DFT results

formula & case & theory & remark & result \\
\hline
bond-breaking step CH$_3$OH* → CH$_2$OH* + H* on oxygen-precovered rhodium (111), 11.9 O nm⁻² & 1.01 nm² cell & r²SCAN+rVV10//rev-vdW-DF2 & not checked against measurements; the layer rearranges into a higher form than its reference, and a lower one may exist; the slab's lower magnetic state isn't used & reaction energy for separately adsorbed reactants and products 0.74 eV \\
Cl-covered Si$_{0.5}$Ge$_{0.5}$(100) surface (2×1, 1 Cl on each dimer atom) & etch step (*Si)GeCl3 + *Ge-Cl → *Si + *Ge + GeCl4(g) (GeCl4 leaving, with a neighbour's Cl; once the site has reacted with 2 Cl2), at the Ge that starts bonded to Cl at 2.18, Cl at 2.18, Cl at 2.19, Cl at 2.78 and Si at 2.53 Å, whose 2.53 Å bond breaks, 1.22 nm² cell & r²SCAN+rVV10 & this method missed its lab check on desorption; includes the strain of a crowded layer; may include the relief of strain in an etched pit; one random arrangement of the alloy & reaction energy ΔE with the products at infinite separation -0.51 eV; desorption energy of the gas-phase product 0.26 eV \\
surface dissociation step C$_2$H$_6$* + * → C$_2$H$_5$* + H* on Al/Ru-terminated RuAl(110) & - & r²SCAN+rVV10//rev-vdW-DF2 & not checked against measurements; the slab's lower magnetic state isn't used & reaction energy for separately adsorbed reactants and products -0.42 eV \\
reaction H2* + I* → HI* + H* on Al-terminated Al3Ta(110) precovered with 6.5 I per nm² & 1.4 nm² cell & r²SCAN+rVV10//rev-vdW-DF2 & not checked against measurements; the layer rearranges into a higher form than its reference, and a lower one may exist; an adsorbed state may be short-lived; the surface itself rearranges; the layer rearranges into a lower form than its reference; the layer has a lower arrangement that the search missed & reaction energy for separately adsorbed reactants and products -0.04 eV \\
reaction Ni(CH3CH(CH2)CH3)(tmeda)Cl* → Ni(CH3C(CH2)CH3)(tmeda)Cl* + H* on Al-terminated Ni2Al3(10-11) & tmeda: tetramethylethylenediamine & r²SCAN+rVV10//rev-vdW-DF2 & this method puts whole depositions too far uphill; may include the slab's own magnetism; a pose with a barely broken bond is lower & reaction energy for separately adsorbed reactants and products 0.00 eV \\
a-SiOₓ (x = 1.5, Si$_{44}$O$_{66}$ model) & reaction Si-Si + H2 → Si-H + H-Si of one molecule with one Si-Si bond, at one 2.36 Å bond picked for a low transition state and for a low product, with the attacked Si bonded to 2 O and 2 Si, and the leaving Si to 2 O and 2 Si at angles of 100°, 101° and 108° to the bond & r²SCAN+rVV10 & this method missed its lab check on reaction energies; the glass is a bond-switching model & Δ$_r$E relative to the infinitely separated molecule and glass, negative if exoergic -0.79 eV \\
reaction NiCp(NO)* + O* → Ni(NO)* + cyclo[CH(O)CHCHCHCH]* on Ni(111) & - & optB88-vdW//rev-vdW-DF2 & this method puts whole depositions too far uphill; a ligand is bound by another atom than usual & reaction energy for separately adsorbed reactants and products 1.04 eV \\
cleavage of N$_2$H$_4$* into NH$_2$NH* and H* on the (0001) face of ruthenium predosed with 1.3 chd per square nanometre & 1.59 nm² cell, chd: 1,3-cyclohexadiene & rev-vdW-DF2 & not checked against measurements; the search may have missed a lower arrangement of the layer & reaction energy for separately adsorbed reactants and products -0.84 eV \\
a-SiCN:H with 21 at.% H (modeled as Si$_{46}$N$_{32}$C$_{26}$H$_{28}$) & reaction Si-C + HCl → Si-Cl + H-C of one molecule with one Si-C bond, at one 1.92 Å bond picked as typical, with the attacked Si bonded to 1 H, 1 N and 2 C, and the leaving C to 4 Si at angles of 97°, 111° and 119° to the bond & rev-vdW-DF2 on r²SCAN+rVV10 geometries & the same calculation in r2SCAN+rVV10 missed its lab check on reaction energies; the glass is a bond-switching model; this glass's gap and easiest reactions may be those of defects; the molecule splits at another bond first & Δ$_r$E relative to the infinitely separated molecule and glass, negative if exoergic 0.31 eV \\
InGaZnO$_4$ (amorphous) & reaction In-O + NH3 → In-NH2 + H-O of one molecule with one In-O bond, lowest found in a search over such bonds & rev-vdW-DF2 on r²SCAN+rVV10 geometries & the same calculation in r2SCAN+rVV10 missed its lab check on reaction energies; a learned potential made the glass; the search is unsure in glasses with a metal; the attacked bond doesn't fully break; includes a lasting rearrangement of the glass & Δ$_r$E relative to the infinitely separated molecule and glass, negative if exoergic -0.03 eV \\
reaction Al(C2H5)2(Cp)* → Al(C2H5)(Cp)* + C2H5* on Al-terminated NiAl(100) & - & r²SCAN+rVV10//rev-vdW-DF2 & this method puts whole depositions too far uphill; an adsorbate's ring lies on the surface, and has nearly left its metal & reaction energy for separately adsorbed reactants and products -0.19 eV \\
loss of one H atom from adsorbed CH$_3$CH$_2$I to the Mo(110) surface, leaving CH$_3$CHI* and H*, at a CO precoverage of 10.7 per nm² & 1.12 nm² cell & r²SCAN+rVV10//rev-vdW-DF2 & not checked against measurements; the layer rearranges into a higher form than its reference, and a lower one may exist; an adsorbed state may be short-lived & reaction energy for separately adsorbed reactants and products 0.82 eV \\
reaction Cu(P(CH3)3)(acac)* + O* → Cu(P(CH3)3)* + CH3C(O)2CHC(CH3)O* on Cu(111) & acac: acetylacetonate & RPBE//rev-vdW-DF2 & this method puts whole depositions too far uphill & reaction energy for separately adsorbed reactants and products 0.68 eV \\
reaction ZrF$_4$* + AlH$_3$* → AlH$_3$F* + ZrF$_3$* on Al-terminated D023-ZrAl$_3$(110) & - & RPBE//rev-vdW-DF2 & this method puts whole depositions too far uphill & reaction energy for separately adsorbed reactants and products 0.82 eV \\
HfO$_2$(-111) (monoclinic, fluorinated surface, 18.3 F/nm²) & ligand transfer F* + B(OCH3)3 → OCH3* + BF(OCH3)2, which hands OCH3 to a top Hf atom (originally bonded to 5 F and 3 O), 1.31 nm² cell & HSE06-D3(BJ)//r²SCAN+rVV10 & not checked against measurements; other bonds change too; the starting site has a lower form; the surface is metastable, as it has a lower form & E(adsorbed products) − E(separated reactants) -0.46 eV \\
clean InP(110) slab & etch step *PH2 + *PH → *P + PH3(g) (PH3 forming from PH2 and a neighbouring PH; once the site has reacted with 3 HF), 1.47 nm² cell & rev-vdW-DF2//r²SCAN+rVV10 & not checked against measurements; the initial surface may have a lower form; the reference surface relaxed to a lower form & ΔE$_{rxn}$ (to separated products) 1.57 eV; E$_{rxn}$ to the adsorbed product state 0.69 eV \\
the reaction Cu(CF2C(O)CHC(CF3)O)(hfac)* → Cu(CF2C(O)CHC(CF3)O)* + hfac* on Al/Cu-terminated η2-CuAl(001) (axes b < c < a) & hfac: hexafluoroacetylacetonate & optB88-vdW//rev-vdW-DF2 & this method puts whole depositions too far uphill & reaction energy for separately adsorbed reactants and products -0.75 eV \\
hexagonal La$_2$O$_3$(0001) surface, bare & etch step *OH + *OH → *O + H2O(g) (H2O forming from OH and a neighbouring OH; once the site has reacted with 2 HBr), 1.20 nm² cell & RPBE//r²SCAN+rVV10 & not checked against measurements; the initial surface may have a lower form & reaction energy ΔE with the products at infinite separation 1.13 eV \\
SiH$_3$Cl* → SiH$_2$Cl* + H* on Co/Si-terminated CoSi(100) with 1.9 (EtCp) per nm² already adsorbed & 1.56 nm² cell & RPBE//rev-vdW-DF2 & not checked against measurements; it may split as it lands & reaction energy for separately adsorbed reactants and products 0.00 eV \\
fivefold site of GaF$_3$(01-12) & ligand transfer F* + SiCl4 → Cl* + SiFCl3, which hands Cl to a top Ga atom (originally bonded to 5 F; already with 2 Cl in place of as many F), 2.01 nm² cell & r²SCAN+rVV10 & not checked against measurements; other bonds change too; the ligand ends on another atom & energy change of reaction, separated reactants to products after desorption -0.83 eV; E$_{des}$ of the gaseous product 0.18 eV \\
reaction cyclo[CCH$_2$CHCHCHCH$_2$CH$_2$CH]* → cyclo[CCHCH$_2$CH$_2$CHCHCHCH]* + H* on Al/Cu-terminated θ-CuAl$_2$(101) & - & RPBE//rev-vdW-DF2 & not checked against measurements & reaction energy for separately adsorbed reactants and products 0.29 eV \\
cyclo[CCCHCH(O)CH]* → CHCCCHCHO* on Ir(100) & - & r²SCAN+rVV10//rev-vdW-DF2 & not checked against measurements & reaction energy for separately adsorbed reactants and products -0.46 eV \\
borophosphosilicate glass with three B and two P to 14 Si (modelled as Si28B6P4O75) & reaction B-O + HBr → B-Br + H-O of one molecule with one B-O bond, at one 1.37 Å bond picked for a low transition state, with the attacked B bonded to 3 O, and the leaving O to 1 B and 1 Si at an angle of 118° to the bond & r²SCAN on r²SCAN+rVV10 geometries & the same calculation in r2SCAN+rVV10 missed its lab check on reaction energies; the glass is a bond-switching model; the attacked bond doesn't fully break & Δ$_r$E relative to the infinitely separated molecule and glass, negative if exoergic 0.75 eV \\
chlorine-treated α-Al$_2$O$_3$(0001) carrying 5.1 terminal Cl/nm² and 5.1 bridging OH/nm² & reaction O-H* + Ti(OiPr)4 → O-Ti(OiPr)3* + iPrOH (first ligand exchange), 1.37 nm² cell & HSE06-D3(BJ)//r²SCAN+rVV10 & not checked against measurements & energy change on going from the separated reactants to the separated products -0.37 eV; reaction energy at the most stable site found, from separated reactants to separated products -0.52 eV; reaction energy excluding product desorption (separated reactants to adsorbed products) -0.79 eV; product desorption energy 0.42 eV \\